Computed values

Crystal, Symmetry, Case, Method, Remark, Result
isolated system of one neutral lanthanum atom and one neutral osmium atom, -, "lowest-lying state found, rV(r)/(Z_1Z_2) in atomic units", scalar-relativistic r2SCAN, "not checked against measurements; r2SCAN's free La atom has a configuration that isn't the lowest in CCSD(T); lacks spin-orbit coupling, which matters here", screening function at an interatomic distance of 1.8 Å -4.78e-05; screening function at an interatomic distance of 2 Å -0.000158
yttrium- and scandium-doped Pca2_1 HfO2 with the two dopants on 3.12% and 3.12% of the cation sites respectively and 1.56% of the O sites vacant for charge compensation, -, "fully relaxed, one Hf30YScO63 SQS, uniform shift-across (SA) switching path through Pbcm, O passing through the cation planes", r²SCAN, not checked against measurements, "energy barrier to polarisation reversal, ΔE_b 177.6 meV per formula unit; reaction energy of polarization switching, E_final − E_initial, without dopant rearrangement 3.0 meV per formula unit; switched charge density along c divided by two (P_s) 68.4 μC cm⁻²"
gaseous Al(NMe2)3, -, -, PBE0-D3(BJ), -, "dipole moment of the molecule, μ 0.00 D; E_HOMO -5.92 eV; theoretical frontier orbital energy gap 5.60 eV; vibrational zero-point energy 648.9 kJ/mol; molar entropy under standard conditions of pressure, 298 K 486 J/(mol K); calculated harmonic wavenumber of the strongest IR absorption band 2967 cm-1"
ZrPtAl, P-62c, r2SCAN structure, HSE06 + Boltzmann transport with a constant relaxation time, the same calculation in r2SCAN missed its lab check on Hall coefficients for a constant mean free path; so anisotropic that a polycrystal's value can lie far from the mean, "normal Hall coefficient at 295 K (low field along a, negative for n-type conduction) -1.32 ×10⁻¹⁰ m³/C; initial slope dρ_H/dB of the ordinary Hall resistivity at 295 K for B ∥ c (negative if electron-like) 27.9 ×10⁻¹⁰ m³/C; ordinary Hall coefficient R_0 in the weak-field limit at 295 K, averaged over directions (negative for electron-like carriers) 8.42 ×10⁻¹⁰ m³/C"
α-Al2O3, R-3c, "interstitial N, charge -3, no free-carrier scattering, 1e20 defects/cm³", HSE06 (partly with r2SCAN force constants) + T-matrix and Boltzmann transport, the same calculation in r2SCAN missed its lab check on dopants that give free carriers; the defect's scattering is probably a little low, phonon thermal conductivity normal to the c-axis at 300 K 26.8 W m-1 K-1; lattice contribution to the thermal conductivity in the c direction at 300 K 27.1 W m-1 K-1
monoclinic HfO2, P2_1/c, "complex formed by interstitial hydrogen and a titanium dopant on a hafnium site, charge 0, spin 1/2, about C1 symmetry, nucleus: O with 1 H at 0.99 Å, 1 Ti at 2.15 Å and 2 Hf at 2.18 to 2.25 Å, 2.15 Å from the atom with the most spin", r2SCAN on HSE06 geometries, in a test radical the isotropic part was over 25% off the all-electron value, Fermi contact hyperfine coupling a_iso of ¹⁷O 1.14 MHz; ¹⁷O anisotropic HFCC A_aniso (A∥ = A_iso + 2A_aniso) -0.83 MHz
diffusion of the interstitial N along the Σ3 (111)[1-10] symmetric tilt grain boundary in CsCl-type NiAl, -, -, r²SCAN, not checked against measurements, point-defect segregation energy from bulk NiAl (negative if exothermic) -1.22 eV
extra Mo atom in organosilicate glass (SiCOH) with CH2 as a quarter of its bridges, -, "charge state +3, E_F at midgap, averaged over the lowest-energy site of each cell", r²SCAN, not checked against measurements; the glass is a bond-switching model, solution energy with bulk molybdenum as the reference state 9.81 eV; solution energy (atomic Mo reference) 4.20 eV
splitting of the free CI⁺ molecular ion into a singly charged carbon cation and a neutral iodine atom, -, -, ωB97M-V//ωB97X-D3(BJ), not checked against measurements, dissociation energy at 0 K 5.31 eV
Sn substituting for W adjacent to V_S in free-standing monolayer 2H-WS2, -, -, HSE, "the spin is unsure; may be a broken-symmetry spin state; such sites, shapes and spins missed their lab check", total magnetic moment (spin only) in charge state 0 0.0 μ_B
intermediate in the gas-phase ligand-exchange reaction Rh(CH2CHCH2)(CO)2 + SiH2Cl2 → RhCl(CO)2 + SiH2ClCH2CHCH2, -, "singlet, Rh–C not yet broken, Rh–Cl already formed, no other reacting bond present", ωB97X-D3(BJ), -, Si-C bond distance (bond that forms during the reaction) 3.15 Å; Mayer bond order (MBO) of the Si–C bond created during the reaction 0.08
non-crystalline In–Ga–Zn oxide with [In]:[Ga]:[Zn] = 3:2:1, -, "In atom (neighbours O at 2.04, 2.05, 2.05 and 2.12 Å; nearest metal Ga at 3.28 Å; 2.5 Å from the defect) at an O vacancy (charge +1; the missing O was bonded to 3 In and 1 Ga; nearest metals In at 1.9 Å, In at 2.3 Å, In at 2.5 Å, Ga at 2.8 Å and In at 3.8 Å)", LAK on r2SCAN geometries, a learned potential made the glass; it may ionize in a larger cell; this form is never the stable one in HSE06, integrated s spin density within the atom's PAW sphere 0.007 electrons; p-electron spin moment of the atom within its PAW sphere 0.000 electrons; d-orbital spin population in the atom's PAW sphere 0.003 electrons
alpha-quartz SiO2, P3221, "C on Si's site next to Hf on Si's site, charge 0, C1 symmetry, local vibrational mode: the 4th highest of 5, in a phonon gap", r²SCAN, "its lab check passed, but had no case like this; the structure may be metastable in r2SCAN", harmonic isotope shift ν(¹³C) − ν(¹²C) for substitution of the defect C atom -14.1 cm-1
gaseous MoHCp2, -, -, ωB97M-V//ωB97X-D3(BJ), -, 2S + 1 of the lowest-energy spin state 2
an intermediate of the gas-phase ligand exchange MoOCl3 + AlH3 → MoH(O)Cl2 + AlH2Cl, -, "doublet, with both the old and the new bonds", ωB97X-D3(BJ), -, Al-Cl bond distance (bond that forms during the reaction) 2.25 Å; Mayer bond order (MBO) of the Al–Cl bond created during the reaction 0.67
gas-phase reaction CoCp(CO)(SMe2) → CoCp(SMe2) + CO, -, -, a collision-limit estimate on ωB97M-V//PBE0-D3(BJ), "not checked against measurements; unsure, as CCSD(T) disagrees; a ground state's spin is unsure", log10 of an upper bound on the high-pressure rate constant in s⁻¹ at 200 °C 8.6; log10 of an upper bound on the high-pressure rate constant in s⁻¹ at 300 °C 10.5; log10 of an upper bound on the high-pressure rate constant in s⁻¹ at 400 °C 11.8
H-covered Ge(110), -, "reaction GeCl2(g) + H* → GeHCl2* (insertion in a surface bond) at a surface Ge atom, 1.36 nm² cell", transition-state theory on ωB97M-V//r2SCAN+rVV10, not checked against measurements, "log rate (base 10, s⁻¹ per free site) with the gas at 1 Torr as the initial state, at 300 °C -6.5; log rate (base 10, s⁻¹ per free site) with the gas at 1 Torr as the initial state, at 400 °C -5.3; log rate (base 10, s⁻¹ per free site) with the gas at 1 Torr as the initial state, at 500 °C -4.4; base-10 logarithm of the rate constant (s⁻¹) at 300 °C, with the adsorbed state as the initial state 1.1; base-10 logarithm of the rate constant (s⁻¹) at 400 °C, with the adsorbed state as the initial state 2.8; base-10 logarithm of the rate constant (s⁻¹) at 500 °C, with the adsorbed state as the initial state 4.0"
(0001) surface of 4H-SiC with every top-layer Si atom terminated by a single OH, -, "F atom (bonded to B; accepting an H bond from O; one of 2 alike) of intact adsorbed BF3, areal coverage of 1.02 per square nanometer", HSE06 ΔSCF on r2SCAN+rVV10 geometries, "its lab check passed, but had no case like this; an idealized termination", F 1s core-electron binding energy (CEBE) from the adsorbate-free substrate's vacuum level on a scale anchored to one measured line 691.11 eV
polar orthorhombic (Pca21) HfO2 with La on 6.25% of the cation sites and compensating vacancies on 1.56% of the O sites, -, "single-domain (001) epitaxial film at +1% in-plane biaxial strain, single Hf30La2O63 SQS, 1 ∥ long axis, 3 ∥ polarization defined relative to the fluorite phase", GGA-PBEsol, not checked against measurements, elastic constant C44 83 GPa; elastic constant C55 70 GPa; elastic constant C66 103 GPa
amorphous In-Ga-Zn oxide (In:Ga:Zn = 4:2:3), -, "Zn atom (bonded to 4 O; to 5 O without the defect; 2.29 Å from the defect) at an O vacancy (charge +2; the missing O was bonded to 2 In and 2 Zn; nearest metals In at 2.2 Å, Zn at 2.3 Å, Zn at 2.4 Å, In at 2.5 Å and In at 3.4 Å)", HSE06 on r2SCAN geometries, such values missed their lab check; a learned potential made the glass, ⁶⁷Zn C_Q 28.3 MHz
Si-O bond breaking by HF(aq) plus H3O⁺(aq) in SiO2 modeled as a Si(OSiH3)2(OCH3)-OSiH3 cluster, -, "reactants plus 3 explicit H2O, preformed etchant complex conc. 1 M, associative mechanism", ωB97M-V/C-PCM//B3LYP-D4, this method missed its lab check, "product-complex free energy at 25 °C, referenced to the free reactants 24.9 kJ/mol"
isolated system of one neutral krypton atom and one neutral rubidium atom, -, "zero of energy at infinitely separated atoms, lowest electronic state obtained", scalar-relativistic PBE0, not checked against measurements, interatomic potential at 0.7 Å 675.0 eV; interatomic potential at 0.8 Å 423.8 eV; interatomic potential at 0.9 Å 281.4 eV; interatomic potential at 1 Å 192.3 eV; interatomic potential at 1.1 Å 133.4 eV; interatomic potential at 1.2 Å 94.44 eV
Ce-alloyed polar Pca2₁ ZrO2 with Ce on 6.25% of cation sites, -, "(001) film under +1% biaxial strain, one quasirandom Zr30Ce2O64 supercell, lowest of the unconstrained polarization-reversal paths found, 32 f.u. reversed", HSE06 on r2SCAN+rVV10 geometries, not checked against measurements, "energy barrier to polarisation reversal, ΔE_b 32.9 meV per formula unit"
an isolated pair of neutral O and Ca atoms, -, "lowest electronic state found, the interaction energy over the bare nuclei's repulsion", scalar-relativistic r2SCAN, not checked against measurements, screening function at an interatomic distance of 0.1 Å 0.508; screening function at an interatomic distance of 0.125 Å 0.446; screening function at an interatomic distance of 0.15 Å 0.394; screening function at an interatomic distance of 0.2 Å 0.308; screening function at an interatomic distance of 0.25 Å 0.242; screening function at an interatomic distance of 0.3 Å 0.192